{"formula": "ZnHg₂Be₃S₆", "sg": "P3m1", "xc": "revTPSS", "remark": "doubtful: it includes the strain energy of another functional's geometry", "formation enthalpy [eV per atom]": -0.57}
{"formula": "Ti₃SeS", "sg": "Cmcm", "xc": "DFT (PBEsol)", "formation enthalpy [eV per atom]": -1.10}
{"formula": "Au₂FeMn₃C₂", "sg": "Pm", "xc": "PET-OMat-S (machine-learned potential)", "formation enthalpy [eV per atom]": -0.04}
{"formula": "ZrSn₄S₅Se₅", "sg": "P3m1", "xc": "HSE06+D3(BJ)", "remark": "doubtful: it includes the strain energy of another functional's geometry", "formation enthalpy [eV per atom]": -0.75}
{"formula": "GaIr₂Y₂", "sg": "Immm", "xc": "DFT-LDA", "remark": "doubtful: it includes the strain energy of another functional's geometry", "formation enthalpy [eV per atom]": -0.87}
{"formula": "Ti₂Ta₃CN₄", "sg": "P-6m2", "xc": "PET-OMat-S (machine-learned potential)", "formation enthalpy [eV per atom]": -1.08}
{"formula": "TiSSe", "sg": "Pmn21", "xc": "rVV10", "formation enthalpy [eV per atom]": -1.26}
{"formula": "PdKCsO₂", "sg": "C2/m", "xc": "HSE06 hybrid DFT", "formation enthalpy [eV per atom]": -0.97}